trigonal NbVW (No. 164); LDA (remark: doubtful: it includes the strain energy of another functional's geometry); alloy formation enthalpy from the P-3m1 parent compounds V2W and Nb2W: 31.00 meV atom⁻¹